*MoCl$_5$ → *MoCl$_4$ + *Cl on CO*-precovered Mo(110), 5.3 CO* nm⁻², slab area 1.12 × 10⁻¹⁴ cm² per cell by harmonic transition-state theory on optB88-vdW//rev-vdW-DF2 (remark: the same calculation in rev-vdW-DF2 missed its lab check on clean surfaces' barriers; any barrier to entering the layer is left out; may be too fast, as any rise to the separated fragments isn't counted) → log10 of the reactive sticking coefficient at 300 °C, neglecting site blocking by the layer 0.0